{"compound": "gas-phase ligand exchange PtH2(CH3)Cp + AlH3 → PtH3Cp + AlH2(CH3)", "method": "transition-state theory with Eckart tunneling on PW6B95-D3(BJ)//ωB97X-D3(BJ)", "remark": "not checked against measurements; one step's saddle wasn't found in DFT", "log₁₀ of the second-order rate constant (cm³ molecule⁻¹ s⁻¹) in the infinite-pressure limit at 100 °C": -17.3, "log₁₀ of the second-order rate constant (cm³ molecule⁻¹ s⁻¹) in the infinite-pressure limit at 200 °C": -16.5, "log₁₀ of the second-order rate constant (cm³ molecule⁻¹ s⁻¹) in the infinite-pressure limit at 300 °C": -16.0, "log₁₀ of the second-order rate constant (cm³ molecule⁻¹ s⁻¹) in the infinite-pressure limit at 400 °C": -15.5}
{"compound": "gas-phase proton-transfer reaction BBr2NH2 + NH3 → BBr(NH2)2 + HBr", "method": "transition-state theory with Eckart tunneling on PW6B95-D3(BJ)//ωB97X-D3(BJ)", "remark": "the same calculation in ωB97M-V missed its lab check on rates", "log₁₀ of the second-order rate constant (cm³ molecule⁻¹ s⁻¹) in the infinite-pressure limit at 100 °C": -15.8, "log₁₀ of the second-order rate constant (cm³ molecule⁻¹ s⁻¹) in the infinite-pressure limit at 200 °C": -15.2, "log₁₀ of the second-order rate constant (cm³ molecule⁻¹ s⁻¹) in the infinite-pressure limit at 300 °C": -14.9, "log₁₀ of the second-order rate constant (cm³ molecule⁻¹ s⁻¹) in the infinite-pressure limit at 400 °C": -14.6}
{"compound": "gas-phase proton-transfer reaction TaI5 + CH3CH2OH → Ta(CH3CH2O)I4 + HI", "method": "transition-state theory with Eckart tunneling on PW6B95-D3(BJ)//ωB97X-D3(BJ)", "remark": "the same calculation in ωB97M-V missed its lab check on rates", "log₁₀ of the second-order rate constant (cm³ molecule⁻¹ s⁻¹) in the infinite-pressure limit at 100 °C": -14.2, "log₁₀ of the second-order rate constant (cm³ molecule⁻¹ s⁻¹) in the infinite-pressure limit at 200 °C": -14.3, "log₁₀ of the second-order rate constant (cm³ molecule⁻¹ s⁻¹) in the infinite-pressure limit at 300 °C": -14.4, "log₁₀ of the second-order rate constant (cm³ molecule⁻¹ s⁻¹) in the infinite-pressure limit at 400 °C": -14.4}
{"compound": "gas-phase ligand exchange Cu(dmap)2 + Zn(C2H5)2 → Cu(C2H5)(dmap) + Zn(C2H5)(dmap)", "system": "dmap: 1-dimethylamino-2-propoxide", "method": "transition-state theory with Eckart tunneling on ωB97M-V//ωB97X-D3(BJ)", "remark": "not checked against measurements; overstated, as the saddle lies below the reactants", "log₁₀ of the second-order rate constant (cm³ molecule⁻¹ s⁻¹) in the infinite-pressure limit at 100 °C": -15.2, "log₁₀ of the second-order rate constant (cm³ molecule⁻¹ s⁻¹) in the infinite-pressure limit at 200 °C": -14.7, "log₁₀ of the second-order rate constant (cm³ molecule⁻¹ s⁻¹) in the infinite-pressure limit at 300 °C": -14.9, "log₁₀ of the second-order rate constant (cm³ molecule⁻¹ s⁻¹) in the infinite-pressure limit at 400 °C": -15.1}
{"compound": "the gas-phase silylation Ti(CH3)2Cp2 + Si2H6 → Ti(SiH3)(CH3)Cp2 + SiH3CH3", "method": "transition-state theory with Eckart tunneling on PW6B95-D3(BJ)//ωB97X-D3(BJ)", "remark": "not checked against measurements; part of the path wasn't followed, so the barrier may be higher", "log₁₀ of the second-order rate constant (cm³ molecule⁻¹ s⁻¹) in the infinite-pressure limit at 100 °C": -39.9, "log₁₀ of the second-order rate constant (cm³ molecule⁻¹ s⁻¹) in the infinite-pressure limit at 200 °C": -34.6, "log₁₀ of the second-order rate constant (cm³ molecule⁻¹ s⁻¹) in the infinite-pressure limit at 300 °C": -31.2, "log₁₀ of the second-order rate constant (cm³ molecule⁻¹ s⁻¹) in the infinite-pressure limit at 400 °C": -28.7}
{"compound": "gas-phase oxidative addition Ru(Me-amd)2(CO) + SiH2Cl2 → Ru(Me-amd)2(SiH2Cl)Cl(CO)", "system": "Me-amd: N,N'-dimethylacetamidinate", "method": "transition-state theory with Eckart tunneling on r²SCAN-D4//ωB97X-D3(BJ)", "remark": "the same calculation in ωB97M-V missed its lab check on rates; overstated, as the saddle lies below the reactants; may be far slower at low pressure; the pair may be trapped as a complex", "log₁₀ of the second-order rate constant (cm³ molecule⁻¹ s⁻¹) in the infinite-pressure limit at 100 °C": -14.6, "log₁₀ of the second-order rate constant (cm³ molecule⁻¹ s⁻¹) in the infinite-pressure limit at 200 °C": -15.0, "log₁₀ of the second-order rate constant (cm³ molecule⁻¹ s⁻¹) in the infinite-pressure limit at 300 °C": -15.2, "log₁₀ of the second-order rate constant (cm³ molecule⁻¹ s⁻¹) in the infinite-pressure limit at 400 °C": -15.3}
{"compound": "gas-phase oxidative-addition pathway from RhCl(PF3) + HF to RhHClF(PF3)", "method": "transition-state theory with Eckart tunneling on PBE0-D3(BJ)//ωB97X-D3(BJ)", "remark": "the same calculation in ωB97M-V missed its lab check on rates; needs a change of spin, so may be far slower; another path, which needs no crossing of spins, may set the rate; may be far slower at low pressure", "singlet-channel log₁₀[k_∞(100 °C)/(cm³ molecule⁻¹ s⁻¹)]": -17.3, "singlet-channel log₁₀[k_∞(200 °C)/(cm³ molecule⁻¹ s⁻¹)]": -16.5, "singlet-channel log₁₀[k_∞(300 °C)/(cm³ molecule⁻¹ s⁻¹)]": -15.9, "singlet-channel log₁₀[k_∞(400 °C)/(cm³ molecule⁻¹ s⁻¹)]": -15.4}
{"compound": "gas-phase oxidative addition Ru(PhEt) + HF → RuH(PhEt)F", "system": "PhEt: ethylbenzene", "method": "transition-state theory with Eckart tunneling on PBE0-D3(BJ)//ωB97X-D3(BJ) (ωB97X-V for some structures)", "remark": "the same calculation in ωB97M-V missed its lab check on rates; needs a change of spin, so may be far slower; may be far slower at low pressure; a path in another spin may be far faster", "base-10 logarithm of the bimolecular rate constant in cm³ molecule⁻¹ s⁻¹ for the triplet path at 100 °C in the high-pressure limit": -16.1, "base-10 logarithm of the bimolecular rate constant in cm³ molecule⁻¹ s⁻¹ for the triplet path at 200 °C in the high-pressure limit": -15.3, "base-10 logarithm of the bimolecular rate constant in cm³ molecule⁻¹ s⁻¹ for the triplet path at 300 °C in the high-pressure limit": -14.8, "base-10 logarithm of the bimolecular rate constant in cm³ molecule⁻¹ s⁻¹ for the triplet path at 400 °C in the high-pressure limit": -14.4}
{"compound": "the gas-phase silylation Sc(Me-amd)Cp2 + SiH4 → Sc(Me-amd)(SiH3)Cp + CpH", "system": "Me-amd: N,N'-dimethylacetamidinate", "method": "transition-state theory with Eckart tunneling on r²SCAN-D4//ωB97X-D3(BJ)", "remark": "not checked against measurements", "log₁₀ of the second-order rate constant (cm³ molecule⁻¹ s⁻¹) in the infinite-pressure limit at 100 °C": -36.7, "log₁₀ of the second-order rate constant (cm³ molecule⁻¹ s⁻¹) in the infinite-pressure limit at 200 °C": -31.9, "log₁₀ of the second-order rate constant (cm³ molecule⁻¹ s⁻¹) in the infinite-pressure limit at 300 °C": -28.7, "log₁₀ of the second-order rate constant (cm³ molecule⁻¹ s⁻¹) in the infinite-pressure limit at 400 °C": -26.4}
{"compound": "the gas-phase ligand exchange SiH(CH2CH3)(CH3)2 + Zn(C2H5)2 → SiH(CH2CH3)2(CH3) + Zn(C2H5)(CH3)", "method": "transition-state theory with Eckart tunneling on ωB97M-V//ωB97X-D3(BJ)", "remark": "not checked against measurements", "log₁₀ of the second-order rate constant (cm³ molecule⁻¹ s⁻¹) in the infinite-pressure limit at 100 °C": -43.1, "log₁₀ of the second-order rate constant (cm³ molecule⁻¹ s⁻¹) in the infinite-pressure limit at 200 °C": -37.6, "log₁₀ of the second-order rate constant (cm³ molecule⁻¹ s⁻¹) in the infinite-pressure limit at 300 °C": -34.0, "log₁₀ of the second-order rate constant (cm³ molecule⁻¹ s⁻¹) in the infinite-pressure limit at 400 °C": -31.4}
{"compound": "bimolecular gas-phase abstraction step GeH3 + InCl3 → GeH3Cl + InCl2", "method": "transition-state theory with Eckart tunneling on ωB97M-V//ωB97X-D3(BJ)", "remark": "overstated, as the saddle lies below the reactants", "log₁₀ of the second-order rate constant (cm³ molecule⁻¹ s⁻¹) in the infinite-pressure limit at 100 °C": -13.1, "log₁₀ of the second-order rate constant (cm³ molecule⁻¹ s⁻¹) in the infinite-pressure limit at 200 °C": -13.1, "log₁₀ of the second-order rate constant (cm³ molecule⁻¹ s⁻¹) in the infinite-pressure limit at 300 °C": -13.1, "log₁₀ of the second-order rate constant (cm³ molecule⁻¹ s⁻¹) in the infinite-pressure limit at 400 °C": -13.1}
{"compound": "gas-phase ligand exchange Ru(CH3)Cp(CO)2 + SiH3N(CH3)2 → Ru(N(CH3)2)Cp(CO)2 + SiH3CH3", "method": "transition-state theory with Eckart tunneling on ωB97M-V//ωB97X-D3(BJ)", "remark": "not checked against measurements", "log₁₀ of the second-order rate constant (cm³ molecule⁻¹ s⁻¹) in the infinite-pressure limit at 100 °C": -51.4, "log₁₀ of the second-order rate constant (cm³ molecule⁻¹ s⁻¹) in the infinite-pressure limit at 200 °C": -44.1, "log₁₀ of the second-order rate constant (cm³ molecule⁻¹ s⁻¹) in the infinite-pressure limit at 300 °C": -39.3, "log₁₀ of the second-order rate constant (cm³ molecule⁻¹ s⁻¹) in the infinite-pressure limit at 400 °C": -35.8}
{"compound": "gas-phase ligand exchange between SiBr2(CH3)2 and Al(CH3)3 to form SiBr(CH3)3 and Al(CH3)2Br", "method": "transition-state theory with Eckart tunneling on ωB97M-V//ωB97X-D3(BJ)", "remark": "not checked against measurements", "log₁₀ of the second-order rate constant (cm³ molecule⁻¹ s⁻¹) in the infinite-pressure limit at 100 °C": -28.5, "log₁₀ of the second-order rate constant (cm³ molecule⁻¹ s⁻¹) in the infinite-pressure limit at 200 °C": -25.8, "log₁₀ of the second-order rate constant (cm³ molecule⁻¹ s⁻¹) in the infinite-pressure limit at 300 °C": -24.0, "log₁₀ of the second-order rate constant (cm³ molecule⁻¹ s⁻¹) in the infinite-pressure limit at 400 °C": -22.7}
{"compound": "the gas-phase insertion Pt(CH3)3Cp + SiF2 → Pt(SiF2CH3)(CH3)2Cp", "method": "transition-state theory with Eckart tunneling on r²SCAN-D4//ωB97X-D3(BJ)", "remark": "the same calculation in ωB97M-V missed its lab check on rates; spin-contaminated; may be far slower at low pressure", "log₁₀ of the second-order rate constant (cm³ molecule⁻¹ s⁻¹) in the infinite-pressure limit at 100 °C": -19.8, "log₁₀ of the second-order rate constant (cm³ molecule⁻¹ s⁻¹) in the infinite-pressure limit at 200 °C": -18.8, "log₁₀ of the second-order rate constant (cm³ molecule⁻¹ s⁻¹) in the infinite-pressure limit at 300 °C": -18.1, "log₁₀ of the second-order rate constant (cm³ molecule⁻¹ s⁻¹) in the infinite-pressure limit at 400 °C": -17.5}
{"compound": "gas-phase proton-transfer reaction SiH2I2 + (CH3)2NNH2 → SiHI2NHN(CH3)2 + H2", "method": "transition-state theory with Eckart tunneling on CCSD(T)//ωB97X-D3(BJ)", "remark": "the same calculation in ωB97M-V missed its lab check on rates; its basis overbinds saddles with such heavy atoms, so the barrier is probably too low", "log₁₀ of the second-order rate constant (cm³ molecule⁻¹ s⁻¹) in the infinite-pressure limit at 100 °C": -34.7, "log₁₀ of the second-order rate constant (cm³ molecule⁻¹ s⁻¹) in the infinite-pressure limit at 200 °C": -30.9, "log₁₀ of the second-order rate constant (cm³ molecule⁻¹ s⁻¹) in the infinite-pressure limit at 300 °C": -28.3, "log₁₀ of the second-order rate constant (cm³ molecule⁻¹ s⁻¹) in the infinite-pressure limit at 400 °C": -26.4}
{"compound": "gas-phase protolysis MoH(CH3O)Cp2 + CH3OH → Mo(CH3O)2Cp2 + H2", "method": "transition-state theory with Eckart tunneling on ωB97M-V//ωB97X-D3(BJ)", "remark": "this method missed its lab check on rates", "log₁₀ of the second-order rate constant (cm³ molecule⁻¹ s⁻¹) in the infinite-pressure limit at 100 °C": -41.3, "log₁₀ of the second-order rate constant (cm³ molecule⁻¹ s⁻¹) in the infinite-pressure limit at 200 °C": -35.5, "log₁₀ of the second-order rate constant (cm³ molecule⁻¹ s⁻¹) in the infinite-pressure limit at 300 °C": -31.7, "log₁₀ of the second-order rate constant (cm³ molecule⁻¹ s⁻¹) in the infinite-pressure limit at 400 °C": -29.0}